Simulation summary

| Compound | Symmetry | Functional | Remark | Formation energy per atom [eV/atom] |
|---|---|---|---|---|
| Na2MoF5 | P4/mmm | DFT-PBEsol | not the ground state | -2.28 |
| BeCu2GeSe4 | I-4 | OFR2 | - | -0.41 |
| HgSnBiSb | I2_12_12_1 | DFT (LDA) | - | 0.09 |
| Ga5Al3P5As3 | P3m1 | PET-OMAD-S (machine-learned potential) | - | -0.41 |
| InScTi2Ag2 | I4mm | optB88-vdW | doubtful: it includes the strain energy of another functional's geometry | -0.08 |
| Lu2Sc2S4BrCl3 | Fmm2 | optB86b-vdW | doubtful: it includes the strain energy of another functional's geometry | -2.23 |
| Sr2NF | R-3m | DFT (r2SCAN) | - | -2.10 |
| Hf2TaC3 | P-3m1 | PET-OMat-S (machine-learned potential) | - | -0.92 |
| Au4Cu3 | I4/mmm | hybrid DFT (HSE06) | - | -0.05 |
| NbAu2 | Immm | WC | - | -0.15 |
| Au5Ag | P4/mmm | optPBE-vdW | - | -0.02 |
| NaAgF4 | I4/mcm | DFT (LDA) | doubtful: it includes the strain energy of another functional's geometry | -1.88 |
| Sb3AsN4O4 | P1 | DFT-PBEsol | - | -0.05 |
| Heusler HfCo2Sn | Fm-3m | MS2 | doubtful: it includes the strain energy of another functional's geometry | -0.58 |
| K2Na2Cu4Te3Se | Cm | DFT-PBEsol | - | -0.52 |
| Sr4BrCl7 | Pm | DFT (LDA) | - | -2.84 |
| RaTe2 | C2/c | DFT-PBEsol | - | -1.09 |
| HfTiGe2 | P2/m | hybrid DFT (HSE06) | - | -0.51 |
| TaMo3 | P2/m | MS-PBEl | doubtful: it includes the strain energy of another functional's geometry | -0.10 |
| Lu2Mn3NiSn4 | C222 | hybrid DFT (HSE06) | doubtful | -0.26 |
| InAl2PAs2 | Immm | PET-OMat-S (machine-learned potential) | - | -0.14 |
| LiCuSe | F-43m | RPA@r2SCAN | - | -0.82 |
| Sr2Y2AgAuSe6 | Amm2 | MACE-MPA-0 (machine-learned potential) | - | -1.51 |
| MnAlSi | I4mm | DFT-PBEsol | - | -0.48 |
| RhCu2Ga | P4/mmm | r2SCAN+SOC | - | -0.33 |
| MgZrPbO5 | P-1 | DFT (r2SCAN) | - | -2.43 |
| Au2GeSe3 | Cc | SCAN+rVV10 | doubtful: it includes the strain energy of another functional's geometry | -0.09 |
| InGaSbP | Cm | DFT (r2SCAN) | - | -0.27 |
| Zn2Sn3O8 | C2/m | DFT (r2SCAN) | - | -1.69 |
| Au2InSnSb2 | R3m | PET-OMat-S (machine-learned potential) | - | -0.09 |
| Ga2TaNbO8 | Cm | BEEF-vdW | - | -2.42 |
| Y2ZnAl | P4/mmm | DFT (LDA) | doubtful: it includes the strain energy of another functional's geometry | -0.40 |